| Crystal | Space group | Functional | Result |
|---|---|---|---|
| SrFeAl$_9$ | P6$_3$/mmc, No. 194 | r2SCAN | C$_{11}$ 96.1 GPa; C$_{12}$ 54.7 GPa; C$_{13}$ 61.5 GPa; C$_{33}$ 166 GPa; C$_{44}$ 64.4 GPa |
| CaIrCu | Imma | r2SCAN | elastic shear modulus 51.2 GPa; elastic modulus (E) 135 GPa; Poisson coefficient 0.32; mass per unit volume 9.59 g/cm³; bulk modulus (K) 120 GPa; A$_U$ 0.49 |